First-principles data

| Crystal | Symmetry | Case | Theory | Result |
|---|---|---|---|---|
| wurtzite AlN | P63mc | S on N's site next to Ti on Al's site, charge +1, spin 1/2, about Cs symmetry, nucleus: Al with 4 N at 1.86 to 1.91 Å, 3.26 Å from the atom with the most spin, mean of 2 alike | r2SCAN on HSE06 geometries | quadrupole coupling constant CQ(²⁷Al) 2.56 MHz; site spin magnetisation (Voronoi-cell integration) 0.004 electrons |
| alpha-Al2O3 | R-3c | defect pair of gallium on the aluminum site and interstitial oxygen (Ga_Al–O_i), charge +1, spin 1/2, about C1 symmetry, nucleus: Al with 6 O at 1.80 to 2.03 Å, 2.77 Å from the atom with the most spin | hybrid DFT (HSE06) | quadrupole coupling constant CQ(²⁷Al) 4.74 MHz; quadrupolar asymmetry parameter ηQ 0.64; site spin magnetisation (Voronoi-cell integration) 0.001 electrons |